First-principles data

| formula | symmetry | functional | V/N [A^3/atom] |
|---|---|---|---|
| 2H-YCuO2 | P63/mmc | PBE | 16 |
| Be(HF2)2 | I-42d | PBE | 15 |